Ga4P3Sb (space group P-43m)
functional: r²SCAN+D4
ΔH_mix relative to GaSb (F-43m) and GaP (F-43m): 66.44 meV/atom